Calculated properties

crystal	space group	method	remark	heat of formation [eV/atom]
Hg8N4ICl3	P-3m1, #164	PET-OMat-S (machine-learned potential)	-	0.1
Ca3FeO4	Pm-3m, #221	AM05	doubtful: it includes the strain energy of another functional's geometry	-2.3
CoCuAl2	Cmme	r²SCAN+rVV10	-	-0.4
ScHfZnIn	P4mm	r²SCAN	-	-0.3
Ni3Cu4	R3m, #160	PET-OMat-S (machine-learned potential)	-	0.0
Ti4PtZn	P4/mmm, #123	r²SCAN+SOC	-	-0.5
Li4CuCl5	R3m	SCAN	doubtful: it includes the strain energy of another functional's geometry	-1.8
BiTeO3I	P2_1/c, #14	MACE-MPA-0 (machine-learned potential)	doubtful: it includes the strain energy of another functional's geometry	-1.2